Computed values

thiospinel CuCr2S4, initial space group Fd-3m by DFT (LDA) → average DOS within approximately ±0.4 eV of the Fermi level 0.464 states/eV per atom, spin polarization near E_F 76.91 %, largest atomic spin magnetic moment 2.638 μ_B
W2CoCu [#123] by DFT-PBEsol → calculated density 15.43 g/cm^3, mean nearest-neighbour distance 2.598 Å, a 4.487 Å, unit-cell edge length c 2.620 Å, average of the 8 shortest interatomic distances from the W site 2.598 Å